Simulation summary

When CaBiAlTiO6 in R3 is calculated with DFT-r2SCAN, the atomic volume is 11.3 Å^3/atom.
When CdHg2TeS2 in No. 9 is calculated with r2SCAN+rVV10, the atomic volume is 28.2 Å^3/atom.